DFT results

Task: estimate the DFT-HSE06 result for Cs2Rb2(N3)3Cl (space group Pn-3, No. 201).
Answer: computed minimum direct band gap 5.08 eV and bandgap calculated with spin–orbit coupling (SOC) 5.07 eV

Q: What does DFT-HSE06 give for In5Te6Cl3 (space group Pm, No. 6)?
A: The computed minimum direct band gap is 1.41 eV.

Task: estimate the DFT-HSE06 result for K2LiYF6 (space group Fm-3m, No. 225).
Answer: computed minimum direct band gap 8.99 eV, D_calc 3.17 g/cc and energy above the convex hull of competing phases 52 meV per atom

Q: What does DFT-HSE06 give for Cs2ZrI6 (space group P63mc, No. 186)?
A: The computed minimum direct band gap is 2.62 eV.

Q: What does DFT-HSE06 give for K2O2 (space group Cmce, No. 64)?
A: The computed minimum direct band gap is 4.33 eV.

Q: What does DFT-HSE06 give for Tl5Se2Cl (space group P4/ncc, No. 130)?
A: The computed minimum direct band gap is 0.72 eV and the bandgap calculated with spin–orbit coupling (SOC) is 0.56 eV.

Task: estimate the DFT-HSE06 result for Cd(N3)2 (space group R-3m, No. 166).
Answer: computed minimum direct band gap 4.41 eV

Task: estimate the DFT-HSE06 result for HfMo2O8 (space group I-4m2).
Answer: computed minimum direct band gap 3.93 eV

Q: What does DFT-HSE06 give for Cs3Tl(TeO3)2 (space group P-3, No. 147)?
A: The computed minimum direct band gap is 3.62 eV, the D_calc is 5.05 g/cc and the energy above the convex hull of competing phases is 15 meV per atom.

Q: What does DFT-HSE06 give for Th2N2S (space group P-3m1, No. 164)?
A: The computed minimum direct band gap is 2.61 eV.

Q: What does DFT-r2SCAN give for MoTeO6 (space group Pc)?
A: The computed minimum direct band gap is 2.11 eV.

Task: estimate the DFT-HSE06 result for enargite-type Cu3PS4.
Answer: computed minimum direct band gap 2.37 eV

Q: What does DFT-HSE06 give for Sr2SnSe3 (space group Imm2)?
A: The computed minimum direct band gap is 2.33 eV and the bandgap calculated with spin–orbit coupling (SOC) is 2.25 eV.

Task: estimate the DFT-HSE06 result for TlLaS2 (space group R-3m, No. 166).
Answer: computed minimum direct band gap 3.20 eV

Task: estimate the DFT-HSE06 result for Na2Zn3As2Te (space group P63mc, No. 186).
Answer: computed minimum direct band gap 1.33 eV

Q: What does DFT-r2SCAN give for SiN (space group Pbca, No. 61)?
A: The computed minimum direct band gap is 2.72 eV.

Q: What does HSE06+D3 give for KTaTe2 (space group P63/mmc, No. 194)?
A: The computed minimum direct band gap is 1.29 eV and the D_calc is 7.65 g/cc.

Task: estimate the DFT-HSE06 result for LiSbSe2 (space group Cm, No. 8).
Answer: computed minimum direct band gap 0.30 eV

Task: estimate the DFT-HSE06 result for SbN2F7 (space group Cm, No. 8).
Answer: computed minimum direct band gap 7.09 eV

Q: What does r2SCAN+rVV10 give for RbCuBr2 (space group I4/mcm, No. 140)?
A: The computed minimum direct band gap is 3.13 eV.

Task: estimate the DFT-HSE06 result for Mg4Hg3F12 (space group R3, No. 146).
Answer: computed minimum direct band gap 4.28 eV and bandgap calculated with spin–orbit coupling (SOC) 4.12 eV

Q: What does DFT-HSE06 give for K5V3F20 (space group P21/c, No. 14)?
A: The computed minimum direct band gap is 3.51 eV.

Task: estimate the DFT-HSE06 result for ThCr2Si2-type BaZn2As2.
Answer: computed minimum direct band gap 0.76 eV

Task: estimate the DFT-r2SCAN result for Na3InCl4 (space group R3m, No. 160) (non-spin-polarized).
Answer: computed minimum direct band gap 2.17 eV